DFT results

Task: estimate the GGA-PBEsol result for an Ag substitutional on Au (Ag_Au) in Zr-Pd-Au compound ZrPd9Au2 (P4/mmm) (1 in every 4 substituted).
Answer: density of states within about 0.4 eV of the Fermi level 0.848 states/eV per atom

Q: What does HISS give for a Ni substitutional on Al (Ni_Al) (site 1 of 2) in D022 NbAl3 (I4/mmm) (1 in every 27 substituted)?
A: The density of states within about 0.4 eV of the Fermi level is 0.261 states/eV per atom.